Simulation summary

PW6B95-D3(BJ)//ωB97X-D3(BJ) predicts that the gas-phase reaction Sn(CH3)4 + HBr → Sn(CH3)3Br + CH4 has a ΔrH(298 K) of -148.4 kJ/mol.
PBE0-D3(BJ)//ωB97X-D3(BJ) gives the gas-phase reaction Zr(CH3O)3Cl + CH3OH → Zr(CH3O)4 + HCl (remark: the same calculation in ωB97M-V missed its lab check on transition metals' reaction enthalpies) a ΔrH(298 K) of 40.4 kJ/mol.
r2SCAN-D4//ωB97X-D3(BJ) gives the gas-phase reaction of Ir(hfac)(CO) with SiH2Cl2 to give IrH(SiHCl2)(hfac)(CO) (hfac: hexafluoroacetylacetonate) (remark: the same calculation in ωB97M-V missed its lab check on transition metals' reaction enthalpies) a ΔrH(298 K) of -277.9 kJ/mol.
r2SCAN-D4//ωB97X-D3(BJ) gives the gas-phase oxidative addition Rh(MeCp) + CH3OH → RhH(CH3O)(MeCp) (remark: the same calculation in ωB97M-V missed its lab check on transition metals' reaction enthalpies) a ΔrH(298 K) of -169.1 kJ/mol.
ωB97M-V//ωB97X-D3(BJ) predicts that the gas-phase silylation Ti(N(CH3)2)4 + SiH2Cl2 → Ti(N(CH3)2)3(SiHCl2) + HN(CH3)2 (remark: not checked against measurements) has a ΔrH(298 K) of 53.7 kJ/mol, a Gibbs free energy of the products relative to the reactants at 100 °C and 1 bar of 51.7 kJ/mol, a Gibbs free energy of the products relative to the reactants at 200 °C and 1 bar of 51.2 kJ/mol, a Gibbs free energy of the products relative to the reactants at 300 °C and 1 bar of 50.7 kJ/mol and a Gibbs free energy of the products relative to the reactants at 400 °C and 1 bar of 50.2 kJ/mol.
PBE0-D3(BJ)//ωB97X-D3(BJ) gives W(CH3)2F4 + Al(CH3)3 → W(CH3)3F3 + Al(CH3)2F (gas-phase ligand exchange) (remark: not checked against measurements) a ΔrH(298 K) of -45.9 kJ/mol.
ωB97M-V//ωB97X-D3(BJ) predicts that the gas-phase oxidative addition IrCl3 + CH3OH → IrH(CH3O)Cl3 (remark: this method missed its lab check on transition metals' reaction enthalpies; strong spin-orbit coupling is left out) has a ΔrH(298 K) of -10.0 kJ/mol, a Gibbs free energy of the products relative to the reactants at 100 °C and 1 bar of 51.5 kJ/mol, a Gibbs free energy of the products relative to the reactants at 200 °C and 1 bar of 67.9 kJ/mol, a Gibbs free energy of the products relative to the reactants at 300 °C and 1 bar of 83.9 kJ/mol and a Gibbs free energy of the products relative to the reactants at 400 °C and 1 bar of 99.6 kJ/mol.
PW6B95-D3(BJ)//ωB97X-D3(BJ) gives the gas-phase reaction ReCl5 + HI → ReCl4I + HCl (remark: the same calculation in ωB97M-V missed its lab check on transition metals' reaction enthalpies; strong spin-orbit coupling is left out) a ΔrH(298 K) of -19.3 kJ/mol.
PBE0-D3(BJ)//ωB97X-D3(BJ) gives the gas-phase ligand exchange NbBr5 + SiCl4 → NbBr4Cl + SiBrCl3 (remark: not checked against measurements) a ΔrH(298 K) of 7.1 kJ/mol.
r2SCAN-D4//ωB97X-D3(BJ) gives the gas-phase insertion pathway from Pt(CH3)2(CO)2 + SiF2 to Pt(SiF2CH3)(CH3)(CO)2 (remark: the same calculation in ωB97M-V missed its lab check on transition metals' reaction enthalpies) a ΔrH(298 K) of -252.4 kJ/mol.
r2SCAN-D4//ωB97X-D3(BJ) gives the gas-phase protolysis Hf(N(CH3)2)4 + HCOOH → Hf(N(CH3)2)3(HCOO) + HN(CH3)2 (remark: the same calculation in ωB97M-V missed its lab check on transition metals' reaction enthalpies) a ΔrH(298 K) of -109.2 kJ/mol.
PW6B95-D3(BJ)//ωB97X-D3(BJ) gives the gas-phase metathesis reaction Sb(N(CH3)2)3 + AlH3 ⟶ SbH(N(CH3)2)2 + AlH2(N(CH3)2) (remark: not checked against measurements) a ΔrH(298 K) of -84.3 kJ/mol.
PW6B95-D3(BJ)//ωB97X-D3(BJ) gives the gas-phase protolysis SiCl(CH3)3 + CH3CH2OH → Si(CH3)3(OCH2CH3) + HCl a ΔrH(298 K) of 7.1 kJ/mol.
PW6B95-D3(BJ)//ωB97X-D3(BJ) gives GeH4 + TiCl4 → GeH3Cl + TiHCl3 (gas-phase ligand exchange) (remark: not checked against measurements) a ΔrH(298 K) of 106.8 kJ/mol.
ωB97M-V//ωB97X-D3(BJ) predicts that SiF4 + SiCl(CH3)3 → SiClF3 + SiF(CH3)3 (gas-phase ligand exchange) (remark: not checked against measurements) has a ΔrH(298 K) of 13.9 kJ/mol, a Gibbs free energy of the products relative to the reactants at 100 °C and 1 bar of 8.8 kJ/mol, a Gibbs free energy of the products relative to the reactants at 200 °C and 1 bar of 7.5 kJ/mol, a Gibbs free energy of the products relative to the reactants at 300 °C and 1 bar of 6.1 kJ/mol and a Gibbs free energy of the products relative to the reactants at 400 °C and 1 bar of 4.7 kJ/mol.
ωB97M-V//ωB97X-D3(BJ) gives the gas-phase protolysis Ta(CH3)3Cl2 + CH3C(O)OH → Ta(CH3C(O)O)(CH3)3Cl + HCl (remark: this method missed its lab check on transition metals' reaction enthalpies) a ΔrH(298 K) of 2.2 kJ/mol, a Gibbs free energy of the products relative to the reactants at 100 °C and 1 bar of 15.3 kJ/mol, a Gibbs free energy of the products relative to the reactants at 200 °C and 1 bar of 18.1 kJ/mol, a Gibbs free energy of the products relative to the reactants at 300 °C and 1 bar of 20.6 kJ/mol and a Gibbs free energy of the products relative to the reactants at 400 °C and 1 bar of 22.9 kJ/mol.
ωB97M-V//ωB97X-D3(BJ) predicts that HfHF3 + AlH3 → HfH2F2 + AlH2F (gas-phase ligand exchange) (remark: not checked against measurements) has a ΔrH(298 K) of 41.1 kJ/mol, a Gibbs free energy of the products relative to the reactants at 100 °C and 1 bar of 35.6 kJ/mol, a Gibbs free energy of the products relative to the reactants at 200 °C and 1 bar of 34.1 kJ/mol, a Gibbs free energy of the products relative to the reactants at 300 °C and 1 bar of 32.6 kJ/mol and a Gibbs free energy of the products relative to the reactants at 400 °C and 1 bar of 31.1 kJ/mol.
PW6B95-D3(BJ)//ωB97X-D3(BJ) predicts that the gas-phase protolysis of SiI2(CH3)(N(CH3)2) by HI to SiI3N(CH3)2 + CH4 has a ΔrH(298 K) of -70.2 kJ/mol.
CCSD(T)//ωB97X-D3(BJ) gives the gas-phase abstraction pathway from B(CH3)3 + F to B(CH2)(CH3)2 + HF a ΔrH(298 K) of -165.9 kJ/mol.
PBE0-D3(BJ)//ωB97X-D3(BJ) predicts that the gas-phase protolysis Rh(Me-amd)(CO)2 + N2H4 → Rh(NH2NH)(CO)2 + HMe-amd (HMe-amd: N,N'-dimethylacetamidine, Me-amd: N,N'-dimethylacetamidinate) (remark: the same calculation in ωB97M-V missed its lab check on transition metals' reaction enthalpies) has a ΔrH(298 K) of 36.3 kJ/mol.
ωB97M-V//ωB97X-D3(BJ) predicts that the gas-phase abstraction pathway from Nb(CH3)3Cl2 + Cl to Nb(CH2)(CH3)2Cl2 + HCl (remark: this method missed its lab check on transition metals' reaction enthalpies; a species has a lower, rearranged form) has a ΔrH(298 K) of -26.0 kJ/mol, a Gibbs free energy of the products relative to the reactants at 100 °C and 1 bar of -39.4 kJ/mol, a Gibbs free energy of the products relative to the reactants at 200 °C and 1 bar of -43.4 kJ/mol, a Gibbs free energy of the products relative to the reactants at 300 °C and 1 bar of -47.5 kJ/mol and a Gibbs free energy of the products relative to the reactants at 400 °C and 1 bar of -51.6 kJ/mol.
PW6B95-D3(BJ)//ωB97X-D3(BJ) gives the gas-phase protolysis TaH3Cp2 + CH3OH → TaH2(CH3O)Cp2 + H2 (remark: the same calculation in ωB97M-V missed its lab check on transition metals' reaction enthalpies) a ΔrH(298 K) of -21.9 kJ/mol.
PBE0-D3(BJ)//ωB97X-D3(BJ) predicts that the vapour-phase ligand metathesis SiH2F2 + SiH4 → 2 SiH3F (remark: not checked against measurements) has a ΔrH(298 K) of 27.7 kJ/mol.
PBE0-D3(BJ)//ωB97X-D3(BJ) predicts that MoF5 + SiH2I2 → MoF4I + SiH2FI (gas-phase ligand exchange) (remark: not checked against measurements) has a ΔrH(298 K) of -57.5 kJ/mol.
PW6B95-D3(BJ)//ωB97X-D3(BJ) gives the gas-phase ligand exchange Co(Me-amd)2 + BH3 → CoH(Me-amd) + BH2N(C(CH3)(NCH3))(CH3) (Me-amd: N,N'-dimethylacetamidinate) (remark: not checked against measurements) a ΔrH(298 K) of -15.2 kJ/mol.
r2SCAN-D4//ωB97X-D3(BJ) predicts that the gas-phase ligand exchange Pt(MeCp)(CH3)3 + TiCl4 → Pt(MeCp)(CH3)2Cl + Ti(CH3)Cl3 (remark: not checked against measurements) has a ΔrH(298 K) of 86.9 kJ/mol.
CCSD(T)//ωB97X-D3(BJ) gives the gas-phase ligand exchange RuH2(O)F2 + SiH4 → RuH3(O)F + SiH3F (remark: not checked against measurements; a species has a lower, rearranged form) a ΔrH(298 K) of -160.4 kJ/mol.
PW6B95-D3(BJ)//ωB97X-D3(BJ) gives the gas-phase oxidative addition NbHCp2 + HI → NbH2Cp2I (remark: the same calculation in ωB97M-V missed its lab check on transition metals' reaction enthalpies) a ΔrH(298 K) of -191.4 kJ/mol.
r2SCAN-D4//ωB97X-D3(BJ) predicts that the exchange reaction Si(CH3)3(N(CH3)2) (g) + GeH4 (g) → SiH(CH3)2(N(CH3)2) (g) + GeH3CH3 (g) (remark: not checked against measurements) has a ΔrH(298 K) of 21.0 kJ/mol.
PBE0-D3(BJ)//ωB97X-D3(BJ) gives the gas-phase oxygen transfer Mo(EtCp)2 + N2O → MoO(EtCp)2 + N2 (remark: the same calculation in ωB97M-V missed its lab check on transition metals' reaction enthalpies) a ΔrH(298 K) of -308.6 kJ/mol.
CCSD(T)//ωB97X-D3(BJ) gives RuCl4 + Si2H6 → RuHCl3 + SiH3SiH2Cl (gas-phase ligand exchange) (remark: not checked against measurements; a ground state's spin is unsure) a ΔrH(298 K) of -75.4 kJ/mol.
PW6B95-D3(BJ)//ωB97X-D3(BJ) predicts that Al(N(CH3)2)3 + Br → Al(CH3NCH2)(N(CH3)2)2 + HBr in the gas phase has a ΔrH(298 K) of 9.9 kJ/mol.